* BFeW [Pnma]: r2SCAN meta-GGA formation energy from the elements -0.30 eV per atom
* β-(In0.25Ga0.75)2O3/β-(In0.125Ga0.875)2O3, (010) orientation, at the in-plane lattice constant of β-(In0.25Ga0.75)2O3: a dielectric-dependent hybrid + spin-orbit coupling electron barrier from the first layer into the second layer 0.173 eV, calculated energy gap of the first layer 4.40 eV, calculated energy gap of the second layer 4.59 eV